First-principles data

formula & space group & system & theory & tensile surface stress averaged over directions [N/m] \\
\hline
zirconium gallium carbide (Zr$_2$GaC) & R-3m, #166 & (10-14) face, Zr termination above GaC & DFT (r2SCAN) & 2.0 \\
barium tungstate-II & - & (010) face, a half-occupied layer of O termination above a half-occupied layer of O, O, O, BaW, a half-occupied layer of O and O & DFT (r2SCAN) & 0.6 \\
barium gold antimonide (BaAuSb) & P6$_3$/mmc, #194 & (0001) face, a half-occupied layer of Ba termination above AuSb & r²SCAN+rVV10 & 0.1 \\
La3FeSiS7 & P63 & (10-10) surface, ending in half a plane of Fe over S & DFT (r2SCAN) & 0.3 \\
MgZr2N & R-3m & (10-11) surface, ending in half a plane of Mg over Zr & DFT (r2SCAN) & 1.7 \\
strontium magnesium iridium oxide (Sr$_3$MgIrO$_6$) & R-3c, #167 & (11-20) face, 2 Sr termination above 2 O & DFT (r2SCAN) & 1.2 \\
ZrGeSb & P4/nmm, #129 & (100) face, a half-occupied layer of ZrGeSb termination above ZrGeSb & DFT (r2SCAN) & 1.2 \\
La2Ru2Ga3 & P-1 & (011) surface, ending in LaGa over Ru & DFT (r2SCAN) & 0.2 \\
Fe-Ga-Al compound Fe$_6$GaAl & P4/mmm, #123 & (112) face, Fe$_6$GaAl termination above Fe$_6$GaAl & DFT (r2SCAN) & 2.0 \\
zirconium nitride (Zr$_4$N$_5$) & C2/m, #12 & (201) face, N termination above ZrN & DFT (r2SCAN) & 1.6 \\
barium palladium sulfide (Ba$_2$PdS$_3$) & Immm, #71 & (001) face, S termination above Ba & r²SCAN+rVV10 & 0.9 \\
hafnium niobium carbide (HfNbC$_2$) & R-3m, #166 & (0001) face, a half-occupied layer of Hf termination above C & DFT (r2SCAN) & 1.6 \\